DFT results

crystal  space group  system  theory  remark  Voronoi spin population of the atom [electrons]
HfZrO<sub>4</sub>  Pc, No. 7  platinum-on-hafnium substitution (Pt<sub>Hf</sub>), polar orthorhombic phase, Hf and Zr in alternate (001) planes, charge -3, spin 1/2, about C1 symmetry, nucleus: Pt with 3 O at 2.00 to 2.26 Å, 1 Zr at 2.77 Å and 1 Hf at 2.94 Å, part of the defect and with the most spin  r2SCAN on HSE06 geometries  this charge is never the stable one  0.640
4H-SiC  -  palladium-on-silicon substitution (Pd<sub>Si</sub>), 4H polytype, charge +1, spin 1/2, on the hexagonal site of Si, about C3v symmetry, nucleus: Pd with 4 C at 2.02 to 2.09 Å, part of the defect, 2.09 Å from the atom with the most spin  DD-PBE0 on HSE06 geometries  -  0.258
GaAs  -  silicon–vacancy defect pair (Si<sub>Ga</sub>–V<sub>Ga</sub>), charge -1, spin 1/2, about C1 symmetry, nucleus: Si with 4 As at 2.35 to 2.41 Å, part of the defect, 4.67 Å from the atom with the most spin  DD-PBE0 on HSE06 geometries  -  0.000
AlN  -  beryllium–vacancy defect pair (Be<sub>Al</sub>–V<sub>N</sub>), charge -1, spin 1/2, about Cs symmetry, nucleus: N with 4 Al at 1.87 to 1.92 Å, 3.66 Å from the atom with the most spin, mean of 2 alike  r2SCAN on HSE06 geometries  -  0.014